Relaxed structures from a DFT study of MoOCl4 adsorbed on Si(111), with one H on each top Si atom

They can include metastable forms and reference structures, such as a clean host or a free molecule. Learned potentials proposed many of the starting structures, and made any amorphous part.

A slab (Cl4H18MoOSi54), relaxed in r2SCAN+rVV10 with the first 27 atoms held:
78
Lattice="11.531 0 0 -5.7655 9.9862 0 0 0 31" pbc="T T F"
H 1.922 1.11 5
H 5.766 1.11 5
H 9.609 1.11 5
H 0 4.438 5
H 3.844 4.438 5
H 7.687 4.438 5
H -1.922 7.767 5
H 1.922 7.767 5
H 5.766 7.767 5
Si 1.922 1.11 6.496
Si 5.766 1.11 6.496
Si 9.609 1.11 6.496
Si 0 4.438 6.496
Si 3.844 4.438 6.496
Si 7.687 4.438 6.496
Si -1.922 7.767 6.496
Si 1.922 7.767 6.496
Si 5.766 7.767 6.496
Si 0 0 7.28
Si 3.844 0 7.28
Si 7.687 0 7.28
Si -1.922 3.329 7.28
Si 1.922 3.329 7.28
Si 5.766 3.329 7.28
Si -3.844 6.657 7.28
Si 0 6.657 7.28
Si 3.844 6.657 7.28
Si 0.002 0.002 9.627
Si 3.848 0 9.625
Si 7.692 0.002 9.624
Si -1.921 3.329 9.632
Si 1.924 3.326 9.629
Si 5.769 3.329 9.632
Si 0.003 6.65 9.626
Si -3.841 6.655 9.631
Si 3.847 6.653 9.628
Si -0.001 2.221 10.427
Si 3.844 2.22 10.422
Si 7.687 2.219 10.429
Si -1.922 5.548 10.431
Si 1.923 5.545 10.424
Si 5.766 5.548 10.431
Si -3.843 8.879 10.413
Si 0.004 8.873 10.4
Si 3.844 8.875 10.411
Si 0.009 8.869 12.738
Si 0 2.219 12.78
Si 3.849 2.217 12.772
Si 7.69 2.209 12.784
Si 1.927 5.54 12.775
Si -1.914 5.552 12.787
Si 5.765 5.552 12.788
Si -3.839 8.881 12.758
Si 3.847 8.872 12.756
Si 1.924 1.111 13.535
Si 5.763 1.09 13.525
Si 9.612 1.096 13.538
Si 7.689 4.437 13.527
Si -1.915 7.784 13.522
Si 1.923 7.766 13.525
Si 5.77 7.78 13.533
Si 0.003 4.438 13.553
Si 3.845 4.433 13.551
H 5.75 1.034 15.012
H 1.928 1.101 15.029
H 9.614 1.059 15.028
H 0.011 4.442 15.045
H 3.836 4.427 15.044
H 7.689 4.437 15.021
H -1.895 7.835 15.01
H 1.916 7.78 15.019
H 5.768 7.822 15.023
Cl 6.215 2.724 17.2
Cl 9.377 3.012 17.207
Cl 5.931 5.869 17.166
Cl -2.436 6.159 17.208
Mo 7.65 4.444 17.751
O 7.636 4.452 19.4

A slab (Cl4H18MoOSi54), relaxed in r2SCAN+rVV10 with the first 27 atoms held:
78
Lattice="11.531 0 0 -5.7655 9.9862 0 0 0 31" pbc="T T F"
H 1.922 1.11 5
H 5.766 1.11 5
H 9.609 1.11 5
H 0 4.438 5
H 3.844 4.438 5
H 7.687 4.438 5
H -1.922 7.767 5
H 1.922 7.767 5
H 5.766 7.767 5
Si 1.922 1.11 6.496
Si 5.766 1.11 6.496
Si 9.609 1.11 6.496
Si 0 4.438 6.496
Si 3.844 4.438 6.496
Si 7.687 4.438 6.496
Si -1.922 7.767 6.496
Si 1.922 7.767 6.496
Si 5.766 7.767 6.496
Si 0 0 7.28
Si 3.844 0 7.28
Si 7.687 0 7.28
Si -1.922 3.329 7.28
Si 1.922 3.329 7.28
Si 5.766 3.329 7.28
Si -3.844 6.657 7.28
Si 0 6.657 7.28
Si 3.844 6.657 7.28
Si -1.919 3.328 9.625
Si 1.928 3.33 9.625
Si 5.768 3.33 9.628
Si -3.843 6.655 9.629
Si 0.003 6.657 9.631
Si 3.845 6.657 9.632
Si -1.919 9.983 9.628
Si 1.924 9.984 9.631
Si 5.768 9.979 9.626
Si 0.004 2.216 10.398
Si 3.845 2.218 10.416
Si 7.687 2.221 10.415
Si -1.923 5.548 10.419
Si 1.921 5.548 10.43
Si 5.763 5.549 10.428
Si -3.843 8.875 10.421
Si -0.001 8.877 10.429
Si 3.843 8.877 10.43
Si 0.01 2.212 12.736
Si 3.849 2.216 12.763
Si 7.692 2.222 12.762
Si -1.919 5.544 12.767
Si 1.922 5.539 12.785
Si 5.764 5.549 12.782
Si -3.839 8.871 12.771
Si -0.005 8.88 12.783
Si 3.851 8.881 12.785
Si 1.923 1.108 13.525
Si 5.771 1.119 13.538
Si 9.619 1.126 13.52
Si -0.006 4.419 13.521
Si 3.844 4.429 13.544
Si 7.688 4.439 13.536
Si -1.924 7.76 13.546
Si 1.919 7.769 13.524
Si 5.769 7.769 13.55
H 1.91 1.12 15.019
H 5.774 1.148 15.029
H 9.648 1.177 15.008
H -0.027 4.362 15.008
H 3.845 4.4 15.035
H 7.695 4.431 15.029
H -1.937 7.749 15.038
H 1.912 7.775 15.018
H 5.782 7.779 15.043
Cl 0.594 5.941 17.207
Cl 3.699 6.556 17.156
Cl -0.003 9.05 17.153
Cl 3.1 9.668 17.224
Mo 1.847 7.802 17.741
O 1.84 7.799 19.39

A slab (Cl4H18MoOSi54), relaxed in r2SCAN+rVV10 with the first 27 atoms held:
78
Lattice="11.531 0 0 -5.7655 9.9862 0 0 0 31" pbc="T T F"
H 1.922 1.11 5
H 5.766 1.11 5
H 9.609 1.11 5
H 0 4.438 5
H 3.844 4.438 5
H 7.687 4.438 5
H -1.922 7.767 5
H 1.922 7.767 5
H 5.766 7.767 5
Si 1.922 1.11 6.496
Si 5.766 1.11 6.496
Si 9.609 1.11 6.496
Si 0 4.438 6.496
Si 3.844 4.438 6.496
Si 7.687 4.438 6.496
Si -1.922 7.767 6.496
Si 1.922 7.767 6.496
Si 5.766 7.767 6.496
Si 0 0 7.28
Si 3.844 0 7.28
Si 7.687 0 7.28
Si -1.922 3.329 7.28
Si 1.922 3.329 7.28
Si 5.766 3.329 7.28
Si -3.844 6.657 7.28
Si 0 6.657 7.28
Si 3.844 6.657 7.28
Si 3.847 0 9.631
Si 7.69 0 9.631
Si -1.922 3.331 9.625
Si 1.928 3.332 9.625
Si 5.769 3.326 9.632
Si 0.004 6.661 9.627
Si 3.849 6.654 9.629
Si 7.688 6.654 9.628
Si -5.763 9.984 9.626
Si 0.001 2.224 10.401
Si 3.842 2.22 10.428
Si 7.69 2.22 10.428
Si 5.766 5.545 10.431
Si -1.919 5.552 10.415
Si 1.922 5.552 10.419
Si -3.844 8.874 10.415
Si 0.001 8.88 10.431
Si 3.845 8.875 10.418
Si 0.004 2.224 12.74
Si 3.837 2.222 12.782
Si 7.701 2.222 12.783
Si 5.77 5.54 12.785
Si -1.914 5.553 12.762
Si 1.926 5.553 12.768
Si -3.843 8.872 12.762
Si 0.003 8.878 12.786
Si 3.85 8.874 12.766
Si 1.906 1.106 13.52
Si 5.766 1.12 13.527
Si 9.629 1.109 13.523
Si 0.003 4.438 13.525
Si 3.837 4.442 13.548
Si 7.703 4.444 13.543
Si -1.925 7.769 13.541
Si 1.928 7.771 13.545
Si 5.768 7.765 13.536
H 1.852 1.097 15.008
H 5.763 1.129 15.021
H 9.684 1.107 15.01
H 0 4.425 15.019
H 3.811 4.446 15.04
H 7.739 4.454 15.033
H -1.94 7.76 15.033
H 1.939 7.767 15.039
H 5.77 7.776 15.03
Cl 5.856 3.618 17.124
Cl 7.971 1.268 17.223
Cl 3.5 1.521 17.212
Cl -0.153 9.135 17.292
Mo 5.735 1.404 17.768
O 5.734 1.469 19.415

A slab (Cl4H18MoOSi54), relaxed in r2SCAN+rVV10 with the first 27 atoms held:
78
Lattice="11.531 0 0 -5.7655 9.9862 0 0 0 31" pbc="T T F"
H 1.922 1.11 5
H 5.766 1.11 5
H 9.609 1.11 5
H 0 4.438 5
H 3.844 4.438 5
H 7.687 4.438 5
H -1.922 7.767 5
H 1.922 7.767 5
H 5.766 7.767 5
Si 1.922 1.11 6.496
Si 5.766 1.11 6.496
Si 9.609 1.11 6.496
Si 0 4.438 6.496
Si 3.844 4.438 6.496
Si 7.687 4.438 6.496
Si -1.922 7.767 6.496
Si 1.922 7.767 6.496
Si 5.766 7.767 6.496
Si 0 0 7.28
Si 3.844 0 7.28
Si 7.687 0 7.28
Si -1.922 3.329 7.28
Si 1.922 3.329 7.28
Si 5.766 3.329 7.28
Si -3.844 6.657 7.28
Si 0 6.657 7.28
Si 3.844 6.657 7.28
Si -1.918 3.33 9.627
Si 1.923 3.33 9.624
Si 5.768 3.329 9.625
Si -3.839 6.654 9.629
Si 0.005 6.657 9.632
Si 3.846 6.657 9.631
Si -5.763 9.981 9.628
Si -1.919 9.979 9.626
Si 1.925 9.984 9.631
Si 0.001 2.216 10.411
Si 3.841 2.216 10.4
Si 7.689 2.221 10.413
Si -1.919 5.549 10.428
Si 1.923 5.547 10.429
Si 5.767 5.548 10.421
Si -3.844 8.874 10.423
Si 0.001 8.877 10.43
Si 3.845 8.877 10.431
Si 3.842 2.212 12.739
Si 0.004 2.213 12.756
Si 7.692 2.223 12.758
Si -1.913 5.548 12.781
Si 1.928 5.538 12.784
Si 5.77 5.545 12.771
Si -3.841 8.869 12.774
Si 0 8.882 12.786
Si 3.852 8.879 12.786
Si 1.925 1.108 13.525
Si 5.763 1.127 13.521
Si 9.61 1.12 13.534
Si 0.003 4.424 13.539
Si 3.853 4.419 13.524
Si 7.691 4.439 13.536
Si 1.924 7.765 13.527
Si 5.768 7.761 13.55
Si -1.921 7.768 13.552
H 1.933 1.122 15.019
H 5.744 1.181 15.008
H 9.611 1.155 15.025
H 0.004 4.387 15.029
H 3.869 4.364 15.011
H 7.686 4.429 15.029
H -1.929 7.774 15.045
H 1.924 7.766 15.021
H 5.775 7.754 15.043
Cl 3.275 5.992 17.213
Cl 0.127 6.386 17.177
Cl 3.662 9.13 17.194
Cl 0.511 9.521 17.205
Mo 1.893 7.758 17.753
O 1.886 7.756 19.401

A slab (Cl4H18MoOSi54), relaxed in r2SCAN+rVV10 with the first 27 atoms held:
78
Lattice="11.531 0 0 -5.7655 9.9862 0 0 0 31" pbc="T T F"
H 1.922 1.11 5
H 5.766 1.11 5
H 9.609 1.11 5
H 0 4.438 5
H 3.844 4.438 5
H 7.687 4.438 5
H -1.922 7.767 5
H 1.922 7.767 5
H 5.766 7.767 5
Si 1.922 1.11 6.496
Si 5.766 1.11 6.496
Si 9.609 1.11 6.496
Si 0 4.438 6.496
Si 3.844 4.438 6.496
Si 7.687 4.438 6.496
Si -1.922 7.767 6.496
Si 1.922 7.767 6.496
Si 5.766 7.767 6.496
Si 0 0 7.28
Si 3.844 0 7.28
Si 7.687 0 7.28
Si -1.922 3.329 7.28
Si 1.922 3.329 7.28
Si 5.766 3.329 7.28
Si -3.844 6.657 7.28
Si 0 6.657 7.28
Si 3.844 6.657 7.28
Si 0.003 0.001 9.628
Si 7.695 0.001 9.624
Si -1.92 3.328 9.632
Si 1.923 3.325 9.629
Si 5.77 3.328 9.631
Si 0.004 6.649 9.625
Si -3.84 6.654 9.631
Si 3.849 6.653 9.628
Si -1.918 9.985 9.625
Si -0.003 2.221 10.431
Si 3.843 2.22 10.421
Si 7.687 2.218 10.432
Si -1.921 5.549 10.432
Si 1.924 5.546 10.423
Si 5.765 5.548 10.433
Si -3.845 8.878 10.417
Si 0.005 8.873 10.399
Si 3.845 8.874 10.418
Si 0.012 8.869 12.735
Si -0.001 2.22 12.785
Si 3.847 2.215 12.769
Si 7.69 2.208 12.786
Si 1.929 5.541 12.772
Si 5.766 5.549 12.788
Si -1.912 5.553 12.787
Si -3.839 8.879 12.763
Si 3.851 8.872 12.764
Si 1.922 1.11 13.538
Si 5.759 1.09 13.524
Si 9.609 1.098 13.549
Si 7.691 4.437 13.529
Si -1.911 7.785 13.523
Si 1.924 7.766 13.527
Si 5.772 7.774 13.544
Si 0.006 4.442 13.555
Si 3.844 4.431 13.55
H 5.734 1.031 15.01
H 1.93 1.102 15.031
H 9.606 1.068 15.039
H 3.831 4.42 15.042
H 7.689 4.438 15.019
H 0.02 4.454 15.046
H -1.882 7.841 15.009
H 1.91 7.777 15.02
H 5.773 7.802 15.035
Cl 9.595 3.206 17.142
Cl 6.492 2.544 17.187
Cl 5.838 5.646 17.163
Cl -2.585 6.306 17.189
Mo 7.719 4.425 17.741
O 7.724 4.421 19.389

A slab (Cl4H18MoOSi54, net moment 0.8 μB), relaxed in r2SCAN+rVV10 with the first 27 atoms held:
78
Lattice="11.531 0 0 -5.7655 9.9862 0 0 0 31" pbc="T T F"
H 1.922 1.11 5
H 5.766 1.11 5
H 9.609 1.11 5
H 0 4.438 5
H 3.844 4.438 5
H 7.687 4.438 5
H -1.922 7.767 5
H 1.922 7.767 5
H 5.766 7.767 5
Si 1.922 1.11 6.496
Si 5.766 1.11 6.496
Si 9.609 1.11 6.496
Si 0 4.438 6.496
Si 3.844 4.438 6.496
Si 7.687 4.438 6.496
Si -1.922 7.767 6.496
Si 1.922 7.767 6.496
Si 5.766 7.767 6.496
Si 0 0 7.28
Si 3.844 0 7.28
Si 7.687 0 7.28
Si -1.922 3.329 7.28
Si 1.922 3.329 7.28
Si 5.766 3.329 7.28
Si -3.844 6.657 7.28
Si 0 6.657 7.28
Si 3.844 6.657 7.28
Si 1.929 3.328 9.627
Si 5.769 3.325 9.632
Si 9.611 3.323 9.623
Si -3.841 6.653 9.625
Si 0.009 6.658 9.626
Si 3.849 6.657 9.629
Si -1.917 9.984 9.631
Si 1.924 9.984 9.632
Si 5.766 9.983 9.626
Si 0.002 2.221 10.41
Si 3.843 2.219 10.433
Si 7.688 2.219 10.431
Si -1.917 5.546 10.402
Si 1.925 5.548 10.426
Si 5.765 5.546 10.425
Si -3.846 8.875 10.414
Si -0.001 8.875 10.433
Si 3.842 8.877 10.43
Si -1.91 5.543 12.74
Si 0.008 2.218 12.753
Si 3.841 2.216 12.787
Si 7.699 2.221 12.785
Si 1.933 5.547 12.777
Si 5.772 5.543 12.776
Si -3.844 8.869 12.758
Si 0.001 8.866 12.788
Si 3.845 8.876 12.782
Si 1.912 1.099 13.535
Si 5.767 1.108 13.528
Si 9.624 1.115 13.54
Si 0.003 4.436 13.527
Si 7.704 4.45 13.529
Si -1.934 7.752 13.526
Si 5.766 7.765 13.538
Si 3.849 4.437 13.556
Si 1.923 7.765 13.558
H 1.874 1.081 15.024
H 5.763 1.109 15.019
H 9.664 1.136 15.029
H -0.014 4.434 15.02
H 3.85 4.445 15.048
H 7.748 4.489 15.016
H -1.972 7.71 15.013
H 1.923 7.756 15.05
H 5.777 7.768 15.031
Cl 7.871 0.363 17.151
Cl 3.648 1.869 17.161
Cl 6.501 3.234 17.17
Cl -0.748 8.984 17.174
Mo 5.76 1.116 17.736
O 5.764 1.116 19.384
